Simulation summary

At the r²SCAN+rVV10 level, CuRh2F11 (Iba2) shows a gap slope with pressure of -26.8 meV/GPa, a computed gap slope with log volume of 0.53 eV, a computed least direct gap slope with log volume of 0.58 eV, a log moment slope with log volume of 0.02 and a hydrostatic bulk modulus of 19.7 GPa.